{"formula": "Ba3CaFe2S9", "sg": "P3m1", "xc": "PBEsol", "remark": "not the ground state", "magnetic moment [μB per atom]": 0.00}
{"formula": "NaFeO3", "sg": "No. 167", "case": "with the lattice vectors of NaRuO3", "xc": "PBEsol", "magnetic moment [μB per atom]": 0.00}